crystal & space group & system & functional & remark & result \\
\hline
AsO2 (arsenic dioxide) & Pmna & under 6 GPa pressure & r2SCAN+D3(BJ) & - & calculated band gap 0.00 eV \\
YSc2Pd3 & P4/mmm & -1.6% biaxial strain in the (001) plane & PBEsol & doubtful & energy relative to the unstrained structure 6.028 meV atom⁻¹ \\
Sn4AlLi3La2 & P-4m2 & - & PBEsol & - & crystallographic density Dx 5.897 g cm⁻³; mean distance to the closest neighbouring atom 2.786 Å; cell length a 4.459 Å; c 11.34 Å; average first-shell bond length around the Li site 2.686 Å \\
Sc2TiPd & P4/mmm & - & LDA & - & heat of formation -0.39 eV per atom \\
InSbSeTe2 & R-3m & ordered R-3m structure with 33% unlike-atom pairs & rev-vdW-DF2 & - & heat of formation -0.24 eV per atom \\
BeZn2Se2Te & P3m1 & - & r²SCAN & - & hole effective mass (harmonic mean over directions) 0.335 m_e \\
ordered Y2Te0.75Se0.25 & Amm2 & - & r²SCAN & - & bulk modulus 63 GPa \\
WTaN2 & P-6m2 & -3.6% isotropic strain within the (0001) plane & PET-OMat-S (machine-learned potential) & - & V/N 10.3 Å3/atom \\